DFT results

Calculations on Fe3Sn4 [C2/m] with DFT-PBEsol yield a density of electronic states g(E) within roughly 0.4 eV on either side of the Fermi level of 0.703 states/eV per atom and a maximum atom-resolved spin moment of 2.098 μ_B. With DFT (r2SCAN), we obtain for tetragonal UCo2Ge2 (uranium cobalt germanide) [I4/mmm, tetragonal] a density of electronic states g(E) within roughly 0.2 eV on either side of the Fermi level of 1.095 states/eV per atom, a spin polarization ratio near the Fermi energy of 42.74 % and a maximum atom-resolved spin moment of 2.248 μ_B. Calculations on trigonal CsAgGeF6 [P312, trigonal] with PBE0 yield a volume of 20.5 Å³ per atom. In experiments on Ar (solid, Fm-3m), the shear modulus is 1 GPa (76.8 K, Hill average of single-crystal elastic constants), the Young's modulus is 2.6 GPa (76.8 K, Hill average of single-crystal elastic constants) and the Poisson's ratio is 0.25 (0 K, sonic). With r²SCAN+D3(BJ), we obtain for Ar [R-3m] a Hill shear modulus of 1.90 GPa, a VRH Young's modulus of 4.74 GPa, a total energy with respect to the face-centered cubic phase of 0.00 meV/atom and a νH of 0.249. With hybrid DFT (HSE06), we obtain for trigonal Nb2TiGeC4 [P3m1, trigonal] a formation energy of 0.06 eV/atom. Calculations on Ba2ZrPbO6 [P4/mmm] with MACE-MPA-0 (machine-learned potential) yield a bulk modulus K of 119 GPa. With hybrid DFT (HSE06), we obtain for hexagonal Zr-Ni compound ZrNi7 [P-6m2, hexagonal] (on the lattice of NbNi7) a calculated band-gap energy of 0.00 eV. With DFT (r2SCAN), we obtain for MgCu2TiTe4 [Amm2] a calculated band-gap energy of 0.00 eV.